1. interstitial O near the interface of HfO2/SiO2 on Si(110), 0.7 Å into the amorphous SiO2 from interface 3, the second interface of SiO2 with HfO2, bonded to 1 Hf + 1 O at charge 0, bonded to 3 Hf at charge -2: r2SCAN (remark: one site in one model; one charge is only metastable; a lower state of another sort isn't counted; the defect moves or rebonds away from this site; its depth differs with its charge; the same calculation in HSE06 missed its lab check) thermodynamic charge-state transition energy (0/-2) from the top of the silicon valence band -1.60 eV, thermodynamic charge-state transition energy (-1/-2) from the top of the silicon valence band -1.63 eV
2. bare Mo(110), reaction Me* → CH2* + H* (ligand's decomposition on a metal; following CH4 → Me* + H), 1.12 nm² cell: r2SCAN+rVV10 (remark: not checked against measurements) E_rxn -0.21 eV, reaction energy for forming the product at the most favorable site found -0.35 eV
3. (0001) facet of hexagonal La2O3 bearing 10.0 hydroxyl (OH) groups per square nanometer, reaction O-H* + SiMe3(NMe2) → O-SiMe3* + HNMe2 (SiMe3(NMe2) = (dimethylamino)trimethylsilane), 1.20 nm² cell: optB88-vdW//r2SCAN+rVV10 (remark: r2SCAN+rVV10 missed its lab check on barriers; the slab has a lower form; the surface has many forms, and lower ones may exist) surface reaction barrier starting from the adsorbed state 1.10 eV, energy of the transition state with respect to the separated reactants 0.22 eV
4. amorphous Al2O3 with 7.2 OH per nm², inhibitor layer of CF3C2H4SH (bound by CF3C2H4SH + OH* → C3H4SF3* + H2O), 1.11 nm² cell: HSE06-D3(BJ)//r2SCAN+rVV10 (remark: r2SCAN+rVV10 missed its lab check on layers' densities and losses; one patch of a glass that a learned potential made; the full layer is unfavourable at 200 °C and 100 Pa; the slab has a lower form) saturation coverage, until sites run out or further molecules gain over 0.5 eV less than the first 3.6 molecules per nm²
5. Si(100)-(2×1):F with one F on each dimer atom, etch step (*Si)2SiF2 → the surface without it + SiF2(g) (SiF2 leaving; once the site has reacted with 1 F2), 1.18 nm² cell: HSE06-D3(BJ)//r2SCAN+rVV10 with a ωB97M-V cluster correction (remark: r2SCAN+rVV10 missed its lab check on desorption) reaction energy including product desorption 3.06 eV, energy change on desorption of the gaseous product 0.49 eV
6. pristine rhodium (111) substrate, surface Rh atom (bonded to H and 9 Rh; level with the adsorbate-free surface's top heavy atom; one of 2 alike) beside reacted CH2 (split into CH (on Rh) and H (on Rh)), coverage 1.01 per nm²: r2SCAN on r2SCAN+rVV10 geometries (remark: other products may be lower) net Bader charge of the rhodium atom in the ground state 0.00 e, QTAIM charge of Rh in the presence of the core hole, including the hole's charge -0.12 e, peak-to-peak variation of the initial-state rhodium 3d5/2 shift among like atoms 0.06 eV
7. a-InGaZnO4, Ga atom (bonded to 4 O; 3.91 Å from the defect) at interstitial H (charge -1; as a hydroxyl; nearest metals Ga at 2.4 Å, Ga at 2.4 Å, Zn at 2.6 Å, Zn at 3.1 Å and Zn at 3.1 Å): LAK on r2SCAN geometries (remark: such values missed their lab check; a learned potential made the glass; metals trap two of the electrons, and in HSE06 such forms are almost never as stable as charge +1; includes a lasting rearrangement of the glass) ⁷¹Ga NMR quadrupolar coupling parameter C_Q -14.9 MHz
8. aqueous Si–H oxidation of Si(OH)F2-H with HO2⁻ as the oxidizing agent, 3 further explicit waters, etchant at 1 mol/L, multistep oxidation: PBE0-D3(BJ)/SMD//B3LYP-D4 (remark: this method missed its lab check; the vibrations don't confirm a saddle) ΔG of TS1 for Si-O bond formation at 25 °C with respect to the separate reactants 21.6 kJ/mol
9. freestanding (111)-oriented monoclinic HfO2 (P21/c) thin film with a thickness of 3 cation layers, bare: one-shot HSE06 on r2SCAN+rVV10 orbitals and geometries (remark: not checked against measurements; the k-mesh can miss a band edge) electron affinity (EA) based on the bulk conduction band edge, averaged over the top and bottom surfaces 2.35 eV
10. magnesia (space group Fm-3m), V_Mg–B_Mg center, in its lowest form at each charge: HSE06 (remark: not checked against measurements) min eig(P_ij), elastic dipole tensor, q = +1, E_F − E_VBM = 0 (positive for expansion) 0.7 eV, elastic dipole P_mid (intermediate eigenvalue, positive for outward expansion of the crystal), charge +1, E_F = VBM 4.9 eV, most positive principal value of the elastic dipole tensor for charge state +1, Fermi level pinned at the VBM (positive for an expansive defect) 10.7 eV
11. bare Ru(0001), C atom (in CH3Al; bonded to 3 H and Al) of reacted AlMe2Cl (split into CH3Al (on Ru), CH3 (on Ru) and Cl (on Ru)), coverage 0.99 per nm²: PBEsol ΔSCF on r2SCAN+rVV10 geometries (remark: its lab check passed, but had no case like this; other products may be lower) C 1s binding energy (referenced to the Fermi level, calibrated to one measured line) 283.51 eV
12. aqueous Si–Si hydrolysis of the silicon model cluster Si(OH)3–SiH3, 2 further explicit waters, in pure water, associative path: ωB97M-V/SMD//B3LYP-D4 (remark: this method missed its lab check) ΔG‡(25 °C, largest rise from reactants or any earlier minimum) 95.9 kJ/mol, log10 of the Eyring rate constant per bond (s⁻¹) in pure water at 25 °C -4.0
13. gas-phase reaction iPr-dad → CH3CH(CH3)NCHCHNH + CH3CHCH2, iPr-dad: 1,4-diisopropyl-1,4-diazabutadiene: rev-vdW-DF2//PBE0-D3(BJ) (remark: not checked against measurements) Δ_rH(298 K) 94.3 kJ/mol
14. SiBr2I⁺ → Br⁺ + SiBrI in the gas phase: ωB97M-V//ωB97X-D3(BJ) (remark: not checked against measurements) ΔE_diss(0 K) 6.36 eV
15. clean C54-TiSi2(001), surface Si atom (bonded to H, Si and 4 Ti; level with the adsorbate-free surface's top heavy atom) beside reacted HBr (split into Br (on Ti) and H (on Si and Ti)), coverage 0.64 per nm²: r2SCAN ΔSCF on r2SCAN+rVV10 geometries (remark: its lab check passed, but had no case like this; the thin slab distorts; the surface is metastable, as it has a lower form; other products may be lower) Si 2p3/2 binding energy (referenced to the Fermi level, calibrated to one measured line) 99.50 eV, Si 2p3/2 core-level shift with respect to the substrate line 0.52 eV, ΔBE_initial(Si 2p3/2) vs. substrate peak 0.62 eV, core-hole screening contribution to the Si 2p3/2 BE shift relative to the substrate signal -0.10 eV
16. α-quartz silicon dioxide, H_i–P_Si center, charge +1, spin 1/2, about C1 symmetry, nucleus: O with 1 P at 1.51 Å and 1 Si at 1.65 Å, 1.51 Å from the atom with the most spin: HSE06 (remark: this charge is never the stable one) ¹⁷O isotropic hyperfine coupling constant -58.7 MHz, uniaxial hyperfine constant b of the oxygen-17 nucleus (A∥ = a + 2b) -18.6 MHz, electric quadrupole interaction constant eQV_zz/h of O-17 -7.44 MHz, η 0.16, atomic spin population (Voronoi partitioning) 0.101 electrons, spin-up minus spin-down s occupation in the atom's PAW sphere 0.007 electrons
17. clean Si0.75Ge0.25(001)-2×1, band of the bend of SiH bonded to two Cl and Si (the lower in wavenumber of 2 such; one mode per cell) at the reacting site after the step SiH2Cl2(g) → SiHCl2* + H* (at the two atoms of one dimer (bare Si and bare Si)), 2.4 nm² cell: PBEsol (remark: not checked against measurements; the product may have lower forms) integrated IR absorption intensity per cell, polarised along the surface normal 66 km/mol
18. the aqueous cleavage of the Si-O bond of Si(OH)3-OC2H5 (a cluster model of deposited SiO2) by acid hydrolysis with H3O⁺, 3 further explicit waters, etchant at 1 mol/L, associative path: ωB97M-V/SMD//B3LYP-D4 (remark: this method missed its lab check; probably too high, as the hydronium must stay beside the bond) ΔG‡(25 °C, largest rise from reactants or any earlier minimum) 67.6 kJ/mol, base-10 logarithm of the per-bond Eyring rate in s⁻¹ at 25 °C and an etchant concentration of 1 mol L⁻¹ 0.9, common logarithm of the per-bond second-order rate constant k_2 in L mol⁻¹ s⁻¹ (Eyring theory, 25 °C, infinite dilution) 0.9
19. tetragonal (P42/nmc) HfO2 with Te on 3.12% of the cation sites, stress-free, one quasi-random Hf31TeO64 cell: r2SCAN+rVV10 (remark: this method missed its lab check) energy above the polar orthorhombic phase (Pca2_1) 87.1 meV per formula unit
20. 4H-carborundum, Ru_i, in its lowest form at each charge: r2SCAN (remark: not checked against measurements) (1+/1-) transition level above the valence band 1.73 eV, ∂(ε(+1/-1) − E_VBM)/∂P 16 meV/GPa, rate of change with pressure of E_C − E_T for the (+1/-1) level -14 meV/GPa
21. an O vacancy with added H near the interface of amorphous HfO2 on amorphous In3GaZn2O8, 0.8 Å into the amorphous HfO2 from interface 1: TASK (remark: one site in one model; shallow levels aren't counted; the passivant doesn't stay bonded at the defect; the defect moves or rebonds away from this site) stable charge state at the VBM of amorphous In3GaZn2O8 3 e, stable charge q with the Fermi energy at the amorphous In3GaZn2O8 conduction-band edge 1 e
22. monoclinic zirconium oxide (space group P2_1/c), V_O–V_O center, charge -1, spin 1/2, on the O site with 4 Zr at a mean 2.21 Å and the O site with 4 Zr at a mean 2.21 Å, about Ci symmetry, nucleus: O with 3 Zr at 2.06 to 2.12 Å, 2.06 Å from the atom with the most spin, mean of 2 alike: DD-PBE0 on HSE06 geometries (remark: the sign means little, as η is near 1) electric quadrupole interaction constant eQV_zz/h of O-17 -0.55 MHz
23. bilayer PtSe2 (antiparallel, AbC AcB stacking), under a vertical pressure of 4 GPa, sites lettered from the bottom, anions in capitals: rev-vdW-DF2 with spin-orbit coupling (remark: not checked against measurements) E_VBM − E_vac (top-side vacuum, k at 0.21 of Γ→K) -4.958 eV, VBM weight on layer 1 from the bottom 54 %, VBM weight on layer 2 from the bottom 46 %, lowest conduction-band energy referred to the vacuum above (at 0.50 of the way from the zone centre to M) -4.696 eV, CBM weight on layer 1 from the bottom 43 %, CBM weight on layer 2 from the bottom 57 %
24. amorphous indium zinc oxide with an atomic In:Zn ratio of 1:3, O atom (of a hydroxyl; neighbours Zn at 2.02 Å (which has 4 O), In at 2.23 Å (6 O), In at 2.50 Å (6 O); H at 0.993 Å; 0.99 Å from the defect) at interstitial H (charge +1; as a hydroxyl; nearest metals Zn at 2.1 Å, Zn at 2.4 Å, In at 2.6 Å, In at 2.7 Å and Zn at 2.7 Å), 1 eV broadening, energy scale calibrated to ZnO's measured peak: r2SCAN with a full core hole (remark: such values missed their lab check; a learned potential made the glass; includes a lasting rearrangement of the glass) oxygen K-edge XAS onset (0.25 Mb cross-section threshold) 532.95 eV, intensity-weighted mean energy of the O K-edge absorption (528–548 eV) 539.38 eV, energy of the 1st of 4 peaks in the oxygen K-edge X-ray absorption spectrum 534.9 eV, O K-edge photoabsorption peak location (no. 2 of 4) 537.3 eV, O K-edge absorption peak energy (3rd of 4 peaks) 539.9 eV, O K-edge XAS peak position (4th of 4 peaks) 543.2 eV